Simulation summary

Crystal	Symmetry	Functional	Remark	ω$_{max}$(Γ) [cm^-1]
AgCrF$_6$	P$\bar{1}$, no. 2	r2SCAN+U	without LO-TO splitting	640
RbAlF4	P4/mmm	r2SCAN meta-GGA	without LO-TO splitting	675
WO$_3$ (tungsten trioxide)	R$\bar{3}$c, no. 167	r2SCAN meta-GGA	has imaginary modes; without LO-TO splitting	1063
Sr$_2$CuF$_7$	C2/c, no. 15	r2SCAN meta-GGA	has imaginary modes; without LO-TO splitting	674
ordered BeGe$_{0.5}$Si$_{0.5}$As$_2$	I$\bar{4}$, no. 82	r2SCAN meta-GGA	without LO-TO splitting	550
TiVO$_4$	Pmn2$_1$, no. 31	r2SCAN+U	without LO-TO splitting	727
Li$_3$Gd(BO$_3$)$_2$	P2$_1$/c, no. 14	r2SCAN meta-GGA	without LO-TO splitting	1380
ordered Cd$_{0.5}$Zn$_{0.5}$SiAs$_2$	I$\bar{4}$, no. 82	r2SCAN meta-GGA	without LO-TO splitting	394
LiYMo$_3$O$_8$	P3m1, no. 156	r2SCAN+U	without LO-TO splitting	783
BaAgPdF$_6$	P1, no. 1	r2SCAN meta-GGA	without LO-TO splitting	522
Ta$_4$N$_5$	I4/m, no. 87	r2SCAN meta-GGA	without LO-TO splitting	692
ScInSeS	R3m, no. 160	r2SCAN meta-GGA	without LO-TO splitting	298